Computed values

a-In–Ga–Zn–O with cation ratio In:Ga:Zn = 2:3:1, Ga atom (bonded to 4 O; 3.31 Å from the defect) at interstitial H (charge -1; as a hydroxyl; nearest metals Ga at 2.4 Å, In at 2.6 Å, Ga at 2.6 Å, In at 3.0 Å and Zn at 3.1 Å) by HSE06 on r2SCAN geometries (remark: such values missed their lab check; a learned potential made the glass; metals trap two of the electrons, and in HSE06 such forms are almost never as stable as charge +1) → C_Q (e²qQ/h) of ⁷¹Ga 18.0 MHz